Calculations on Rh(hfac)(CO)2 adsorbed on Rh(211) precovered with 5.6 NH per nm² (1.78 nm² cell, hfac: hexafluoroacetylacetonate) with rev-vdW-DF2 yield an adsorbate net charge from Bader charge analysis of -1.13 e, a work function shift upon adsorption of 0.89 eV and a harmonic ν_max of the adsorbate of 3035 cm^-1.
Calculations on C2H4 adsorbate on Si(111) with a complete Si–Cl termination layer (coverage 0.87 per nm², intact) with ωB97M-V//r2SCAN+rVV10 (remark: not checked against measurements) yield a ΔE_ads (negative means binding) of -0.17 eV.
Calculations on interstitially incorporated Pt in amorphous InGaZnO4 (mean over cells' lowest sites) with PBEsol on r2SCAN geometries (remark: not checked against measurements; a learned potential made the glass) yield a (4+/2+) level relative to the valence band maximum of 0.04 eV.
With DFT-LDA, we obtain for a bilayer of GaSe-type GaInS2 (S-Ga-In-S from the bottom) sliding from AbbA BaaB to AbbA CbbC stacking (sites lettered from the bottom, anions in capitals) (remark: not checked against measurements; the LDA lacks long-range dispersion) an interlayer binding energy (in AbbA BaaB stacking) of 8.96 meV/Å².
Calculations on a Ti_{Al}-Y_{Al} pair in wurtzite aluminum nitride (P6_3mc) (charge -1, spin 1, about Cs symmetry, nucleus: Al with 4 N at 1.81 to 1.92 Å, 3.32 Å from the atom with the most spin, mean of 2 alike) with PBEsol on HSE06 geometries (remark: the sign means little, as η is near 1) yield an e²qQ/h of ²⁷Al of 5.74 MHz.
Calculations on a Sr_{Hf}-Ti_{Hf} pair in HZO (Pc) (an ordered alloy, in its lowest form at each charge) with hybrid DFT (HSE06) (remark: the pair may not be bound; not checked against measurements) yield a (2-/3-) level relative to the valence band maximum of 4.24 eV, a pressure coefficient of the (-2/-3) charge transition level with respect to the valence band edge of 22 meV/GPa and a linear pressure coefficient of E_CBM − ε(-2/-3) of -11 meV/GPa.
With PBEsol ΔSCF on r2SCAN+rVV10 geometries, we obtain for a C atom (bonded to 3 H and N; one of 2 alike) of intact adsorbed SiMe3(NMe2) on bare Pd(111) slab (coverage 0.95 per nm²) (remark: its lab check passed, but had no case like this) a C 1s core-level binding energy (CLBE, Fermi-level reference, aligned to one measured peak) of 285.02 eV.
With ωB97M-V/SMD//B3LYP-D4, we obtain for the aqueous cleavage of the Si-O bond of Si(OH)2-O in the ring Si(OH)2O(SiH2O) (a cluster model of strained SiO2) by two HF (3 further explicit waters, etchant at 1 mol/L, its parts already together, associative path) (remark: this method missed its lab check; the change with temperature is unreliable) a ΔG‡ at 80 °C (maximum rise in G from the reactants or any prior minimum) of 42.9 kJ mol⁻¹ and a log10 of the per-bond transition state theory rate in s⁻¹ at 80 °C with 1 M preformed etchant complex of 6.5.
Calculations on an O atom (bonded to 1 In and 2 Ga at 1.87 to 2.11 Å) in In-Ga-Zn oxide (amorphous, 1:1:2 metal atomic ratio) (defect-free, quenched sample 7) with DFT (r2SCAN) (remark: such values missed their lab check; a learned potential made the glass) yield a ¹⁷O quadrupole coupling constant (C_Q) of 6.38 MHz and a quadrupolar asymmetry parameter η_Q of 0.04.
With DD-PBE0 on HSE06 geometries, we obtain for a Se_{As}-V_{Ga} pair in ZB gallium arsenide (charge 0, spin 1, about Cs symmetry, nucleus: Ga with 4 As at 2.46 to 2.48 Å, 4.52 Å from the atom with the most spin, mean of 2 alike) (remark: the ground state is unsure; the isotropic part lacks core polarization) a ⁶⁹Ga isotropic hyperfine coupling of 17.1 MHz and a ⁶⁹Ga anisotropic hyperfine parameter b (A∥ = a + 2b) of 4.42 MHz.
Calculations on attack by two HF(aq) on the SiN_x model cluster Si(NH2)(OH)2-NH2 with rupture of the Si–N bond (3 further explicit waters, etchant at 1 mol/L, its parts already together, associative path) with ωB97M-V/C-PCM//B3LYP-D4 (remark: this method missed its lab check) yield a Gibbs free energy change for forming the third intermediate (adduct) from the isolated reactants at 25 °C of -111.4 kJ mol⁻¹, a ΔG(TS4) vs. separated reactants (Si–N cleavage, 25 °C) of -78.9 kJ mol⁻¹ and a G(product complex) − G(separated reactants) at 25 °C of -117.5 kJ mol⁻¹.
Calculations on an O atom (neighbours Ga at 1.83 Å (which has 4 O), In at 2.10 Å (2 O), In at 2.12 Å (6 O); 3.21 Å from the defect) at an O vacancy holding one H (charge 0; as H on metal; the missing O was bonded to 1 In, 1 Ga and 1 Zn; nearest metals Ga at 1.7 Å, Zn at 1.9 Å, In at 2.5 Å, In at 3.7 Å and In at 3.9 Å) in In-Ga-Zn oxide (amorphous, 2:1:1 metal atomic ratio) with LAK on r2SCAN geometries (remark: not checked against measurements; a learned potential made the glass; it may ionize in a larger cell; this form is never the stable one in HSE06) yield an A_iso(¹⁷O) of -51.6 MHz, a ¹⁷O hyperfine principal value (smallest in magnitude) of -43.6 MHz, a ¹⁷O HFC tensor principal value of intermediate magnitude of -43.9 MHz and a largest-magnitude principal component of the oxygen-17 hyperfine interaction of -67.2 MHz.
With r2SCAN-D4//rev-vdW-DF2, we obtain for solid Cu(C5H2F7N2)2 (C5H2F7N2 has SMILES N=C(C(F)=C([NH-])C(F)(F)F)C(F)(F)F) (molecular crystal, space group P-1, 4 formula units per primitive cell) (remark: the same calculation in rev-vdW-DF2 missed its lab check on differences between like compounds; melting and decomposition are ignored; this method overstates metal-organics' vapor pressures, on average over tenfold) a log10 vapour pressure (Pa) at 25 °C of -3.3, a log10 vapour pressure (Pa) at 50 °C of -1.7, a log10 vapour pressure (Pa) at 100 °C of 0.9, a log10 vapour pressure (Pa) at 150 °C of 2.8 and a sublimation temperature T_sub at a vapour pressure of 1 mmHg of 404 K.
With DFT (r2SCAN), we obtain for a Te_{P}-V_{Ga} pair in zincblende gallium phosphide (charge -2, atom: Ga with 3 P at 2.35 to 2.36 Å and 1 Te at 2.61 Å, 2.6 Å from the defect) a Ga Bader charge q (ground state) of 0.73 e and a defect-induced change in the Bader charge on gallium of -0.07 e.
Calculations on an O atom (bonded to 3 Ga; 1.65 Å from the defect) at interstitial H (charge +1; as a hydroxyl; nearest metals Ga at 2.3 Å, In at 2.6 Å, Ga at 2.8 Å, Ga at 2.8 Å and Ga at 2.9 Å) in amorphous In-Ga-Zn oxide (In:Ga:Zn = 1:2:1) with DFT (r2SCAN) (remark: such values missed their lab check; a learned potential made the glass) yield a ¹⁷O quadrupole coupling constant (C_Q) of 2.90 MHz and a quadrupolar asymmetry parameter η_Q of 0.68.
Calculations on the reaction O-H* + SiMeCl3 → O-SiMeCl2* + HCl (first ligand exchange) on hydroxylated α-Al2O3(0001) surface with 15.3 nm⁻² of bridging OH (1.37 nm² cell) with rev-vdW-DF2//r2SCAN+rVV10 (remark: not checked against measurements) yield an E_ads before reaction (negative = bound) of -0.48 eV, a final-state energy with the by-product desorbed, referenced to the isolated reactants of -0.27 eV and a ΔE_rxn (separated reactants → separated products, best site found) of -0.37 eV.
With HISS, we obtain for interstitial H near the interface of orthorhombic HfO2(100) on amorphous Al2O3 (3.5 Å into the amorphous Al2O3 from interface 1, bonded to 1 O at charge +1, bonded to 2 Al at charge -1) (remark: one site in one model; a metastable level in HSE06; its depth differs with its charge; the same calculation in HSE06 missed its lab check) a defect charge transition energy (+1/0) above the valence band edge of orthorhombic HfO2 of 6.49 eV.
With r2SCAN-D4//ωB97X-D3(BJ), we obtain for the abstraction reaction SiCl(CH3)3 + CH3 → SiCl(CH2)(CH3)2 + CH4 in the gas phase a 298 K reaction enthalpy of -12.2 kJ mol⁻¹.
Calculations on a N_{O}-Si_{Zr} pair in baddeleyite (zirconia) (charge +2, spin 1/2, on the O site with 3 Zr at a mean 2.09 Å, about C1 symmetry, nucleus: Zr with 6 O at 2.05 to 2.28 Å and 1 N at 2.24 Å, 2.24 Å from the atom with the most spin) with r2SCAN on HSE06 geometries (remark: the isotropic part is numerically unsure by about 3 MHz; the isotropic part lacks core polarization; in a test radical the isotropic part was over 25% off the all-electron value) yield an isotropic hyperfine parameter a for zirconium-91 of 7.03 MHz.
With RPBE//rev-vdW-DF2, we obtain for the dissociation step *SiH(CH3)3 → *SiH(CH3)2 + *CH3 on Br/Mo(110) with 5.3 Br atoms per nm² already on the surface (1.12 nm² cell) (remark: the layer rearranges into a higher form than its reference, and a lower one may exist; only an estimate, as no saddle converged; the reactant is unbound in this method, so this means little) an intrinsic activation energy of the surface step, from the adsorbed reactant of 1.23 eV.
With ωB97X-D3(BJ), we obtain for the transition state of the gas-phase ligand exchange Cu(P(CH3)3)(acac) + AlCl3 → Cu(P(CH3)3)Cl + Al(acac)Cl2 (singlet path; acac: acetylacetonate) a Cu-O distance (breaking bond) of 2.09 angstrom, a Cu–O Mayer BO (bond being broken) of 0.25, an Al-Cl distance (breaking bond) of 2.24 angstrom, an Al–Cl Mayer BO (bond being broken) of 0.75, a bond-forming Cu···Cl distance of 2.27 angstrom and a Mayer bond order (MBO) of the Cu–Cl bond being formed of 0.55.
With transition-state theory on r2SCAN+rVV10, we obtain for the reaction In-O + NH3 → In-NH2 + H-O of one molecule with one In-O bond in In2O3 in the amorphous state (at one 2.24 Å bond picked as typical, with the attacked In bonded to 6 O, and the leaving O to 4 In at angles of 99°, 100° and 103° to the bond) (remark: not checked against measurements; a learned potential made the glass; other bonds change too; may be several orders of magnitude too high; the search is unsure in glasses with a metal; rough, as the saddle's unstable mode wasn't resolved; the attacked bond doesn't fully break; includes a lasting rearrangement of the glass; no tunnelling or back reaction) a log₁₀ of the pseudo-first-order rate constant per bond in s⁻¹, in equilibrium with gas at 1 bar and 25 °C of -44.1.
With PBE0-D3(BJ) on r2SCAN+rVV10 geometries, we obtain for the reaction Si-O + NH3 → Si-NH2 + H-O of one molecule with one Si-O bond in Hf2Si2O5N2 in the amorphous state (at one 1.61 Å bond picked for a low transition state, with the attacked Si bonded to 3 O and 1 N, and the leaving O to 1 Si and 1 Hf at an angle of 166° to the bond) (remark: not checked against measurements; a learned potential made the glass; other bonds change too; the search is unsure in glasses with a metal) a pre-reactive complex energy relative to the separated reactants (free molecule and empty glass) of -0.74 eV.
Calculations on an O vacancy near the interface of amorphous HfO2 on amorphous In3GaZn2O8 (0.8 Å into the amorphous HfO2 from interface 1, total charge +2, reaction: H in the O vacancy + H on a nearby anion → the vacancy + H2) with hybrid DFT (HSE06) (remark: one path at one site in one model; the vacancy has moved by the end; may include a change elsewhere in the stack; the reactants have a lower arrangement; not checked against measurements) yield a total-energy change from initial to final state of -0.83 eV.